DFT results

| Formula | Symmetry | System | Theory | Result |
|---|---|---|---|---|
| orthorhombic GeS | Pnma | Si substituting for S, 12.5% Si | r2SCAN+rVV10 | a-axis length 10.93 Å; unit-cell parameter b 3.667 Å; unit-cell edge length c 4.055 Å; ⟨d⟩ from the doped site to its 3 NNs 2.642 Å; relative change in volume per atom -4.807 % |
| Al1 As5 In4 (100) surface | I-4 | 14.2 Å film | BEEF-vdW | valence band maximum below the vacuum level 4.8 eV |